Calculated properties

formula; space group; case; method; remark; result
TaSi2; #180; O atoms randomly occupying interstitial sites, defect-to-lattice-site ratio 12.2:100; DFT-PBEsol; the interstitials may not be on their most stable site; "minimum O–O nearest-neighbor distance 2.33 Å; shortest O–Ta distance 2.00 Å; shortest O–Si distance 1.64 Å; minimum Ta–Ta nearest-neighbor distance 2.87 Å; shortest Ta–Si distance 2.40 Å; minimum Si–Si nearest-neighbor distance 2.32 Å"
WSi2; I4/mmm; randomly placed interstitial O atoms, 12.2 per 100 lattice sites; DFT-PBEsol; -; "minimum O–O nearest-neighbor distance 2.24 Å; shortest O–W distance 2.02 Å; shortest O–Si distance 1.66 Å; minimum W–W nearest-neighbor distance 2.82 Å; shortest W–Si distance 2.37 Å; minimum Si–Si nearest-neighbor distance 2.34 Å"